{"compound": "Ba5F2N4Ta", "space_group": "Amm2", "method": "r²SCAN", "electric field gradient V_zz at Ta [×10²¹ V/m²]": 0.59, "asymmetry parameter of the electric field gradient at Ta": 0.82, "magnitude of the Ta quadrupole coupling constant [MHz]": 45.0, "highest Ta NQR frequency [MHz]": 8.95, "electric field gradient V_zz at F [×10²¹ V/m²]": -1.55, "asymmetry parameter of the electric field gradient at F": 0.38}